DFT (r2SCAN) predicts that ordered In0.5Ga0.5AlS3 [C2/c, No. 15] has an EFG tensor eigenvalue V$_{zz}$ for In of -17.3 ×10²¹ V/m², an indium electric field gradient (EFG) asymmetry parameter of 0.42, a magnitude of the In quadrupole coupling constant of 323 MHz, a highest nuclear quadrupole resonance frequency of indium of 53.1 MHz, an EFG tensor eigenvalue V$_{zz}$ for Ga of 5.96 ×10²¹ V/m² and a gallium electric field gradient (EFG) asymmetry parameter of 0.43. r2SCAN+U+rVV10 gives monoclinic Ag$_{5}$NiCl$_{12}$ [C2/m, No. 12] an EFG tensor eigenvalue V$_{zz}$ for Ni of -3.34 ×10²¹ V/m², a nickel electric field gradient (EFG) asymmetry parameter of 0.01, a magnitude of the Ni quadrupole coupling constant of 13.1 MHz and a highest nuclear quadrupole resonance frequency of nickel of 6.55 MHz.